Simulation summary

Task: estimate the r2SCAN + a wind-force scattering model result for the vacancy-mediated jump of one Ir solute atom into an adjacent vacant Ta site in cubic Ta (tantalum) (space group Im3̄m) (hop length 2.86 Å, hop vector (0.5, 0.5, 0.5) in units of the lattice vectors a, b, c) (remark: this method missed its lab check; its sign is often wrong in transition metals).
Answer: electron-wind coefficient K = Z*_wind ρ for current along the jump (negative for a push along the electron flow) 67 micro-ohm cm

Q: What does RPBE + a wind-force scattering model give for the vacancy-mediated jump of one Rh solute atom into an adjacent vacant Al site in cubic Al (aluminum) (space group Fm3̄m) (hop length 2.83 Å, hop vector (0, 0.5, 0.5) in units of the lattice vectors a, b, c) (remark: the same calculation in r2SCAN missed its lab check)?
A: The electron-wind coefficient K = Z*_wind ρ for current along the jump (negative for a push along the electron flow) is -522 micro-ohm cm.

Task: estimate the r2SCAN + a wind-force scattering model result for the vacancy-mediated jump of one Nb solute atom into an adjacent vacant Rh site in cubic Rh (rhodium metal) (space group Fm3̄m) (hop length 2.69 Å, hop vector (0, 0.5, 0.5) in units of the lattice vectors a, b, c) (remark: this method missed its lab check; its sign is often wrong in transition metals).
Answer: electron-wind coefficient K = Z*_wind ρ for current along the jump (negative for a push along the electron flow) 100 micro-ohm cm

Q: What does RPBE + a wind-force scattering model give for the vacancy-mediated jump of one Ge solute atom into an adjacent vacant Ru site in hexagonal Ru (ruthenium) (space group P6₃/mmc) (hop length 2.7 Å, hop vector (1, 1, 0) in units of the lattice vectors a, b, c) (remark: the same calculation in r2SCAN missed its lab check; its sign is often wrong in transition metals)?
A: The electron-wind coefficient K = Z*_wind ρ for current along the jump (negative for a push along the electron flow) is 87 micro-ohm cm.

Q: What does LAK + a wind-force scattering model give for the hop of a host Lu atom into an adjacent Lu vacancy in cubic Al₂Lu (space group Fd3̄m) (hop length 3.34 Å, hop vector (0.25, 0.25, 0.25) in units of the lattice vectors a, b, c) (remark: the same calculation in r2SCAN missed its lab check; its sign is often wrong in transition metals)?
A: The electron-wind coefficient K = Z*_wind ρ for current along the jump (negative for a push along the electron flow) is -284 micro-ohm cm.

Q: What does r2SCAN + a wind-force scattering model give for the vacancy-mediated jump of one Hf solute atom into an adjacent vacant Au site in cubic Au (gold) (space group Fm3̄m) (hop length 2.92 Å, hop vector (0, 0.5, 0.5) in units of the lattice vectors a, b, c) (remark: this method missed its lab check; may depend on the cell's size)?
A: The electron-wind coefficient K = Z*_wind ρ for current along the jump (negative for a push along the electron flow) is -244 micro-ohm cm.

Q: What does LAK + a wind-force scattering model give for the hop of a host Al atom into an adjacent Al vacancy in rhombohedral Al₅Mo (space group R3̄c) (migration from Al site 12c to Al site 18e, 2.71 Å apart, Δr = (0.34, 0, 0.08) in reduced coordinates) (remark: the same calculation in r2SCAN missed its lab check; the calculated sign isn't robust; its sign is often wrong in transition metals)?
A: The electron-wind coefficient K = Z*_wind ρ for current along the jump (negative for a push along the electron flow) is -17 micro-ohm cm.

Task: estimate the RPBE + a wind-force scattering model result for the vacancy-mediated jump of one Fe solute atom into an adjacent vacant Nb site in cubic Nb (niobium) (space group Im3̄m) (hop length 2.86 Å, hop vector (0.5, 0.5, 0.5) in units of the lattice vectors a, b, c) (remark: the same calculation in r2SCAN missed its lab check; its sign is often wrong in transition metals).
Answer: electron-wind coefficient K = Z*_wind ρ for current along the jump (negative for a push along the electron flow) 74 micro-ohm cm

Task: estimate the LAK + a wind-force scattering model result for the jump of one host Al atom into a neighboring Al vacancy in CuAl (space group C2/m) (2.88 Å jump with fractional vector -0.12, 0, -0.5, from the 2d Al site to the 4i Al site whose nearest neighbor is Cu at 2.50 Å, cell with β = 125°) (remark: the same calculation in r2SCAN missed its lab check).
Answer: electron-wind coefficient K = Z*_wind ρ for current along the jump (negative for a push along the electron flow) -67 micro-ohm cm

Q: What does PBEsol + a wind-force scattering model give for the hop of a host Au atom into an adjacent Au vacancy in monoclinic AlAu (space group P2₁/m) (initial site Au 2e (first neighbor Al, 2.61 Å), final site equivalent by symmetry, jump distance 2.96 Å, fractional Δx = 0.38, Δy = -0.5, Δz = 0.04, lattice angle β = 92°) (remark: the same calculation in r2SCAN missed its lab check)?
A: The electron-wind coefficient K = Z*_wind ρ for current along the jump (negative for a push along the electron flow) is -260 micro-ohm cm.

Task: estimate the RPBE + a wind-force scattering model result for the hop of a host Al atom into an adjacent Al vacancy in hexagonal Al₃Y (space group P6₃/mmc) (hop length 2.74 Å, hop vector (-0.43, -0.43, 0) in units of the lattice vectors a, b, c) (remark: the same calculation in r2SCAN missed its lab check; its sign is often wrong in transition metals).
Answer: electron-wind coefficient K = Z*_wind ρ for current along the jump (negative for a push along the electron flow) -88 micro-ohm cm

Task: estimate the LAK + a wind-force scattering model result for the hop of a host Si atom into an adjacent Si vacancy in orthorhombic ZrSi₂ (zirconium disilicide) (space group Cmcm) (Si(4c) → Si(4c) jump between equivalent sites, d = 2.6 Å, fractional displacement (-0.5, 0, -0.5), site with nearest neighbor Si at 2.60 Å) (remark: the same calculation in r2SCAN missed its lab check; the scattering model may not suit this case; its sign is often wrong in transition metals).
Answer: electron-wind coefficient K = Z*_wind ρ for current along the jump (negative for a push along the electron flow) -210 micro-ohm cm

Task: estimate the PBEsol + a wind-force scattering model result for the hop of a host Al atom into an adjacent Al vacancy in cubic LiAl (lithium aluminide) (space group Fd3̄m) (hop length 2.75 Å, hop vector (-0.25, 0.25, 0.25) in units of the lattice vectors a, b, c) (remark: the same calculation in r2SCAN missed its lab check; may be far off, as the crystal has few carriers).
Answer: electron-wind coefficient K = Z*_wind ρ for current along the jump (negative for a push along the electron flow) -245 micro-ohm cm

Q: What does r2SCAN + a wind-force scattering model give for the vacancy-mediated jump of one Nb solute atom into an adjacent vacant Cu site in cubic Cu (copper) (space group Fm3̄m) (hop length 2.53 Å, hop vector (0, 0.5, 0.5) in units of the lattice vectors a, b, c) (remark: this method missed its lab check; may depend on the cell's size)?
A: The electron-wind coefficient K = Z*_wind ρ for current along the jump (negative for a push along the electron flow) is -661 micro-ohm cm.

Task: estimate the RPBE + a wind-force scattering model result for the vacancy-mediated jump of one Al solute atom into an adjacent vacant Ir site in cubic Ir (iridium) (space group Fm3̄m) (hop length 2.72 Å, hop vector (0, 0.5, 0.5) in units of the lattice vectors a, b, c) (remark: the same calculation in r2SCAN missed its lab check; its sign is often wrong in transition metals).
Answer: electron-wind coefficient K = Z*_wind ρ for current along the jump (negative for a push along the electron flow) 49 micro-ohm cm

Task: estimate the PBEsol + a wind-force scattering model result for the hop of a host Al atom into an adjacent Al vacancy in trigonal Al₃Ni₂ (space group P3̄m1) (2.73 Å hop from the Al 2d site to a symmetry-equivalent site, Δr = (0.33, 0.67, -0.3) in fractional coordinates) (remark: the same calculation in r2SCAN missed its lab check; its sign is often wrong in transition metals).
Answer: electron-wind coefficient K = Z*_wind ρ for current along the jump (negative for a push along the electron flow) -129 micro-ohm cm